Q: What does RPBE give for migration of Li atoms through the bulk rhodium lattice (remark: the same calculation in r2SCAN missed its lab check)?
A: The activation energy including any defect formation is 3.23 eV.

Q: What does B3LYP-D4/C-PCM give for the hydrolytic transition state of the Sn-O bond of cluster Sn(OH)3-OSn(OH)3 (SnO2 model) in water (6 further explicit waters, in pure water, hydrolysis; at this point: Sn-O breaks)?
A: The Sn-O distance (bond to the leaving group) is 3.111 Å and the magnitude of the imaginary frequency is 99 cm-1.

Q: What does rev-vdW-DF2 give for dissociation of adsorbed CH3C(CH3)NC(CH3)NCH(CH2)CH2 into CH3C(CH2)NC(CH3)NCH(CH2)CH2* and H* on Al-terminated NiAl(100) (remark: this method missed its lab check)?
A: The activation barrier from the adsorbed reactant is 1.21 eV.

Q: What does PBEsol give for the band of the antisymmetric Ru-C stretch of CH bonded to two C and Ru (4 modes per cell) at the reacting site after the step RuCp2 → C10H9Ru* + H* (RuCp2 dissociates at a C-H bond of a ring) on iridium(111) carrying a quarter monolayer of oxygen in fcc hollows, (2×2) (1.0 nm² cell) (remark: such values missed their lab check in r2SCAN+rVV10; the product may have lower forms)?
A: The harmonic wavenumber (intensity-weighted mean) is 400 cm-1.